Computed values

a-HfO2/O-Ru(C6H6)(chd·H)* with 6.7 OH nm⁻², formed via O-H* + Ru(C6H6)(chd) → O-Ru(C6H6)(chd·H)*, reaction Ru(C6H6)(chd·H)* + H2 → RuH(C6H6)(chd·H)* + H* (with that H on an atom that held the fragment), in-plane cell area 1.19 nm², pressure of the gas 10 Pa by transition-state theory on r2SCAN+rVV10 (remark: not checked against measurements; a barrierless path may exist; a lower path may exist; one patch of a glass that a learned potential made; with estimated vibrations) → base-10 logarithm of the Arrhenius A factor for reaction from the adsorbed precursor state in s⁻¹ at 250 °C 11.1, log10 of the rate constant from the adsorbed state in s⁻¹ at 250 °C -6.5
bare (111) face of copper, reaction Ru(EtCp)(dmpd) → Ru(dmpd)* + EtCp* (Ru(EtCp)(dmpd) = (2,4-dimethylpentadienyl)(ethylcyclopentadienyl)ruthenium) at a full inhibitor layer of butanethiol (bound by BuSH → C4H9S* + ½ H2; 6.1 per nm²), less one molecule per cell,, in-plane cell area 1.48 nm², pressure of the gas 10 Pa by transition-state theory on r2SCAN+rVV10 (remark: not checked against measurements; a surface atom is drawn up, over an unknown barrier; from a constrained structure, not a true saddle; its electronic state is in doubt; with estimated vibrations) → base-10 logarithm of the Arrhenius A factor for reaction from the adsorbed precursor state in s⁻¹ at 250 °C 13.6, log10 of the rate constant from the adsorbed state in s⁻¹ at 250 °C -31.2